Calculated properties

According to PBE+D3(BJ), a neutral Zr self-interstitial (Zr_{i}) in ZrSnS4 (P-3m1) (24-atom supercell) has a largest atomic shift in the host crystal of 0.372 Å.
In experiments on SiO2 (amorphous), the mean surface energy is 0.27 J/m² (surface enthalpy). According to rigid-ion Morse (force field), the (001) surface of alpha-cristobalite SiO2 (P41212) (7.0 Å film) has a specific surface energy of 2.3 J/m^2.